Calculated properties

1. cubic perovskite potassium zinc fluoride: GGA-PBEsol highest zone-centre vibration of the computed cell 523.7 cm⁻¹
2. WPI, two-dimensional structure, at the lattice parameters of WPBr: GGA-PBE lowest optical phonon at the zone centre (negative if imaginary) 92.48 cm⁻¹